First-principles data

crystal	system	functional	highest occupied molecular orbital (HOMO) energy [eV]	E$_{LUMO}$ (possibly a diffuse state) [eV]	continuum solvation free energy ΔG$_{solv}$ [kJ/mol]	dipole moment relative to the centre of mass [D]
Co(H$_{2}$PO$_{4}$)$_{2}$(H$_{2}$O)$_{4}$⁺ (aq)	octahedral, singlet, ligand bound by 2 phosphoryl O, protonated at phosphoryl O ×4; ligand, in any protonation state: phosphate	ωB97M-V/SMD//B3LYP-D4 with no outer waters	-11.141	-0.919	-424.2	20.60